First-principles data

| compound | space group | case | method | result |
|---|---|---|---|---|
| La$_2$Y$_4$Sn$_3$O$_2$ | I4/mmm, No. 139 | neutral oxygen vacancy (V$_{\mathrm{O}}$), 33 atoms per supercell, pure elements as reference | r2SCAN+D3(BJ)-ATM | formation energy 7.01 eV |
| Ba$_2$Pd$_3$AgSb$_4$ | P$\bar{4}$m2, No. 115 | neutral interstitial barium (Ba$_{\mathrm{i}}$), supercell size: 30 atoms | HSE06 hybrid DFT | density of states within about 0.4 eV of the Fermi level 0.363 states/eV per atom |
| astatine | Cmce, No. 64 | 2D sheet, thickness of 4 layers | r2SCAN+D3(BJ) | calculated band gap 0.80 eV |
| (100) CrRh surface | Cmmm, No. 65 | 5.7 Å thick | GGA-PBEsol | work function 4.78 eV |